DFT results

HSE gives RuSn₂ in I4/mcm, #140 (-1.6% (100) biaxial strain) a lowest optical phonon frequency at Γ (imaginary shown as negative) of 81.19 cm^-1.
GFN1-xTB (tight binding) predicts that Nb (uniaxial [001] strain of +0.75%) has a ΔE vs. the undeformed cell of 0.403 meV per atom and a uniaxial normal stress (compression negative) of 0.642 GPa.
MACE-MPA-0 (machine-learned potential) predicts that V₃Mo₃Ge₂ in R32, #155 has a single-crystal elastic constant C44 of 108.2 GPa, a Poisson's ratio (Voigt–Reuss–Hill average) of 0.278, an aggregate compressional wave velocity V_P of 6.183 km s⁻¹, an aggregate shear-wave velocity V_S of 3.427 km s⁻¹ and a Debye temperature Θ_D from the average sound velocity of 467.7 K.
rev-vdW-DF2 predicts that CTe₂ in Pa3̄, #205 (remark: without LO-TO splitting) has an ω_max(Γ) of 1059 cm^-1.
HSE predicts that Sr₂SnPbSi in Pm, #6 (-2.4% (010) biaxial strain) has a lowest optical phonon frequency at Γ (imaginary shown as negative) of 49.53 cm^-1.
r²SCAN gives hexagonal LiO (uniaxial strain ∥ [112̄0]: -1.5%, transverse dimensions constant) a ΔE vs. the undeformed cell of 1.443 meV per atom and a uniaxial normal stress (compression negative) of -2.878 GPa.
r²SCAN gives B4P3Sb in Amm2 a formation energy per atom of -0.16 eV/atom.
r²SCAN gives Pd₂AgZn in Fm3̄m, #225 (under 12 GPa pressure) a volume of 14.1 Å³/atom.